Calculated properties

[GGA-PBEsol] low-cristobalite SiO2(101) (single-silanol coverage: 4.9 nm⁻²), band of the Hf-O stretch of OH bonded to Hf (mixed with the motion of the slab's own bonds; the highest in wavenumber of 3 such; one mode per cell) at the reacting site before the step Hf-O-H* + GaMe3 → Hf-O-GaMe2* + CH4 (earlier: HfCl4 binds at O-H and loses Cl as HCl, then H2O replaces the grafted group's Cl with OH, releasing HCl (three times)), supercell cross-section 1.6 nm² (remark: not checked against measurements; less sure, as it couples to atoms that were held): infrared intensity (per cell, field normal to the surface) = 63 km/mol